At the r²SCAN level, ScAl3 [Pm-3m] (L1₂, (001) plane, [100] shear direction, other stresses zero) (remark: not checked against measurements; approximate; only a few wavevectors were tested) shows a critical true stress σ_c (phonon instability occurs first) of 10.7 GPa and an engineering shear strain γ at first instability of 23.4 %.

At the r²SCAN level, ZrN [Fm-3m] (stretched along [100] with all other stress components relaxed to a constant 2 GPa hydrostatic tension, stress and strain in excess of their hydrostatic values) (remark: not checked against measurements; approximate; only a few wavevectors were tested) shows a critical true stress σ_c (phonon instability occurs first) of 27.0 GPa and a tensile ε_eng at instability onset of 9.5 %.